formula & symmetry & functional & volume [Å³ per atom] \\
\hline
RbInAsH & P63mc, #186 & PBEsol & 26 \\